DFT results

compound, symmetry, theory, result
BLaNiRh2, #123, DFT-r2SCAN, Rh 4d orbital occupancy per atom 8.3; occupied Rh 4d band center relative to the Fermi level -3.08 eV; B 2p orbital occupancy per atom 2.5; occupied B 2p band center relative to the Fermi level -4.64 eV
IrMn8Mo3, #156, DFT-r2SCAN, Mo 4d orbital occupancy per atom 5.4; occupied Mo 4d band center relative to the Fermi level -2.38 eV; Mn 3d orbital occupancy per atom 5.7; occupied Mn 3d band center relative to the Fermi level -2.80 eV; Ir 5d orbital occupancy per atom 8.0; occupied Ir 5d band center relative to the Fermi level -3.32 eV
C7H7NO3, #2, r2SCAN+rVV10, N 2p orbital occupancy per atom 3.5; centroid of the occupied N 2p PDOS (E_VBM = 0) -5.84 eV
CaLaAu4Zn2, P4/mmm, DFT-r2SCAN, La 5d orbital occupancy per atom 2.6; occupied La 5d band center relative to the Fermi level -2.98 eV; La 4f orbital occupancy per atom 0.2; occupied La 4f band center relative to the Fermi level -2.59 eV; Au 5d orbital occupancy per atom 9.7; occupied Au 5d band center relative to the Fermi level -4.66 eV
Be3Se4Zn, #215, DFT-r2SCAN, Zn 3d orbital occupancy per atom 10; centroid of the occupied Zn 3d PDOS (E_VBM = 0) -6.35 eV; Se 4p orbital occupancy per atom 4.6; centroid of the occupied Se 4p PDOS (E_VBM = 0) -2.72 eV
Co6Ge6Hf, #191, DFT-r2SCAN, Ge 4p orbital occupancy per atom 2.9; occupied Ge 4p band center relative to the Fermi level -4.43 eV
InOs2Pa2, #127, DFT-r2SCAN, In 5s orbital occupancy per atom 1.0; occupied In 5s band center relative to the Fermi level -5.90 eV; In 5p orbital occupancy per atom 1.8; occupied In 5p band center relative to the Fermi level -2.67 eV
ordered Sn0.5Ge0.5F3, #225, DFT-r2SCAN, Ge 4p orbital occupancy per atom 0.7; centroid of the occupied Ge 4p PDOS (E_VBM = 0) -5.73 eV; F 2p orbital occupancy per atom 5.6; centroid of the occupied F 2p PDOS (E_VBM = 0) -3.76 eV
epsilon-iron oxyhydroxide, -, r2SCAN+U, Fe 3d orbital occupancy per atom 5.6; centroid of the occupied Fe 3d PDOS (E_VBM = 0) -5.76 eV; O 2p orbital occupancy per atom 5.1; centroid of the occupied O 2p PDOS (E_VBM = 0) -3.37 eV; H 1s orbital occupancy per atom 0.3; centroid of the occupied H 1s PDOS (E_VBM = 0) -6.41 eV
F58P6Pb3Xe11, #12, r2SCAN+rVV10, Pb 6s orbital occupancy per atom 1.9; centroid of the occupied Pb 6s PDOS (E_VBM = 0) -3.71 eV; Pb 6p orbital occupancy per atom 0.6; centroid of the occupied Pb 6p PDOS (E_VBM = 0) -3.87 eV; P 3p orbital occupancy per atom 0.8; centroid of the occupied P 3p PDOS (E_VBM = 0) -5.72 eV
IrPtP, P21/c, DFT-r2SCAN, Ir 5d orbital occupancy per atom 7.9; occupied Ir 5d band center relative to the Fermi level -3.19 eV; Pt 5d orbital occupancy per atom 8.9; occupied Pt 5d band center relative to the Fermi level -3.69 eV; P 3p orbital occupancy per atom 3.3; occupied P 3p band center relative to the Fermi level -5.46 eV
AcCFN2, #63, DFT-r2SCAN, N 2p orbital occupancy per atom 3.7; centroid of the occupied N 2p PDOS (E_VBM = 0) -3.18 eV; F 2p orbital occupancy per atom 5.5; centroid of the occupied F 2p PDOS (E_VBM = 0) -3.85 eV